{"compound": "Zn diffusion along the Σ11 (113)[1-10] symmetric tilt grain boundary in fcc Cu", "method": "r2SCAN meta-GGA", "remark": "this method missed its lab check", "ΔE for moving the solute from its most stable bulk Cu site to the segregation site (negative = downhill) [eV]": -0.08}